First-principles data

LaCuO2 (space group P63/mmc) / GW (G₀W₀@r2SCAN) / theoretical bandgap energy 4.21 eV
Ca3Pu2TiN6 (space group Cm) / HSE06 / theoretical bandgap energy 1.48 eV
B-type samaria, single point on the r2SCAN geometry / r2SCAN+U, with Sm³⁺ and U = 5 eV / theoretical bandgap energy 3.19 eV [experiment: Sm2O3 (B-form, C2/m): optical gap 5.04 eV (film, 298 K, UV absorption edge)]
Ag2In2Se3S (space group C2) / GW (G₀W₀@r2SCAN) / theoretical bandgap energy 1.36 eV